First-principles data

| Formula | Space group | Case | Functional | Result |
|---|---|---|---|---|
| Pd3P2O8 | P-1, No. 2 | - | HSE06 | elastic-constant Debye temperature T_D 362.7 K |
| MgMnO2 | P21/m | +0.75% shear strain between [100] and [010] | HSEsol | magnetic moment per atom 0.00 μB/atom |